{"compound": "Hg3S2Se", "space_group": "I-4m2, No. 119", "method": "HSE06", "remark": "doubtful: it includes the strain energy of another functional's geometry", "E − E(P-4m2 order, 22% unlike pairs) [meV/atom]": 0.669}
{"compound": "Ga2Al4P3Sb3", "space_group": "Pmm2", "method": "PBE0-1/3", "remark": "doubtful: it includes the strain energy of another functional's geometry", "E − E(P-4m2 order, 22% unlike pairs) [meV/atom]": 0.302}